Computed values

## Ba2SrWO6 [No. 12]
HSE results
remark: doubtful: it includes the strain energy of another functional's geometry
ΔH_mix relative to Ba3WO6 (C2/m) and Sr3WO6 (C2/m): -58.83 meV per atom